Computed values

formula  case  functional  remark  result
regular O atom (as a self-trapping site) near the interface of amorphous HfO2 on amorphous SiO2  1.1 Å into the amorphous HfO2 from interface 1, at a site bonded to 2 Hf  TASK  one site in one model; one charge is only metastable; the glass itself may hold the carrier; the same calculation in HSE06 missed its lab check  +2/+1 CTL referenced to the VBM of amorphous HfO2 -0.44 eV; +2/0 CTL referenced to the VBM of amorphous HfO2 -0.52 eV; +1/0 CTL referenced to the VBM of amorphous HfO2 -0.61 eV
an O vacancy with added N near the interface of amorphous HfO2 on amorphous Al2O3  0.1 Å into the amorphous Al2O3 from interface 1  r2SCAN  one site in one model; a metastable level in HSE06; the same calculation in HSE06 missed its lab check  +1/0 CTL referenced to the VBM of amorphous HfO2 1.71 eV